Task: estimate the r²SCAN+D3(BJ) result for Al₄N₃Sb (P3m1) (remark: doubtful: the cells may differ in a second way, such as a distortion that only some of them made, so their differences needn't come from the stated change).
Answer: electronic density of states near the Fermi level (within about 0.4 eV) 0.110 states/eV per atom

Q: What does vdW-DF-cx give for SbB7P8 (P-6m2)?
A: The electronic density of states near the Fermi level (within about 0.4 eV) is 0.195 states/eV per atom.

Q: What does PBEsol give for Ruddlesden–Popper O₇Sr₃V₂ (I4/mmm) (+1% uniaxial strain parallel to [001])?
A: The electronic density of states near the Fermi level (within about 0.4 eV) is 0.301 states/eV per atom, the strain energy is 0.702 meV atom⁻¹ and the stress along the uniaxial loading direction (positive for tension) is 2.205 GPa.

Q: What does PBEsol give for Hf₂N₃Ti (C2/m) (-2% uniaxial strain parallel to [001])?
A: The electronic density of states near the Fermi level (within about 0.4 eV) is 0.334 states/eV per atom, the strain energy is 5.600 meV atom⁻¹ and the stress along the uniaxial loading direction (positive for tension) is -8.401 GPa.

Q: What does PBE give for Co₆Ga₂Mn₃Sn (P-3m1) (-3.6% uniaxial strain parallel to [0001])?
A: The electronic density of states near the Fermi level (within about 0.4 eV) is 0.502 states/eV per atom and the highest spin magnetic moment among all atomic sites is 2.748 μB.

Q: What does r2SCAN give for Nb₂O₈VW (Pmmm)?
A: The electronic density of states near the Fermi level (within about 0.4 eV) is 0.381 states/eV per atom, the spin polarisation near the Fermi level is 35.02 % and the highest spin magnetic moment among all atomic sites is 1.900 μB.

Task: estimate the PBE result for O₄VW (P2₁/c) (biaxially strained by +0.8% in the (010) plane).
Answer: electronic density of states near the Fermi level (within about 0.4 eV) 0.544 states/eV per atom, spin polarisation near the Fermi level 31.58 %, highest spin magnetic moment among all atomic sites 1.876 μB, strain energy 0.747 meV atom⁻¹ and mean in-plane normal stress in the tension-positive convention 1.712 GPa

Q: What does PBE give for Ge₂Ni₅Ru₃Si₂ (P3m1)?
A: The electronic density of states near the Fermi level (within about 0.4 eV) is 0.627 states/eV per atom.

Task: estimate the PBEsol result for Be₂Cr (P6₃/mmc) (biaxially strained by -0.8% in the (10-10) plane) (remark: doubtful).
Answer: electronic density of states near the Fermi level (within about 0.4 eV) 0.375 states/eV per atom

Q: What does MS2 give for C₂NbSi (P3m1) (+2.4% strain along [0001], no Poisson relaxation)?
A: The electronic density of states near the Fermi level (within about 0.4 eV) is 0.216 states/eV per atom.

Task: estimate the PBE result for GeSi₃Ti₂ (P2/c) (biaxially strained by +3% in the (001) plane).
Answer: electronic density of states near the Fermi level (within about 0.4 eV) 0.372 states/eV per atom

Q: What does optB88-vdW give for CoAl (R-3m) (C2/m order)?
A: The electronic density of states near the Fermi level (within about 0.4 eV) is 0.934 states/eV per atom, the spin polarisation near the Fermi level is -29.23 % and the highest spin magnetic moment among all atomic sites is 0.637 μB.